DFT results

Within r2SCAN, by a search for non-collinear orders, antiperovskite CuMn₃N [Pm3̄m] is found to have a total magnetic moment allowing for noncollinear order of 6.29 μB per formula unit. Within r2SCAN, by a search for non-collinear orders, MnIrSi [Pnma] is found to have a total magnetic moment allowing for noncollinear order of 0.00 μB per formula unit.